With DFT (PBEsol), we obtain for a two-dimensional (2D) nanosheet of W3Se5S (remark: doubtful: the cell and its end members may not have kept one structure) a mixing energy relative to isostructural WS2 and WSe2 sheets of -0.038 meV/atom.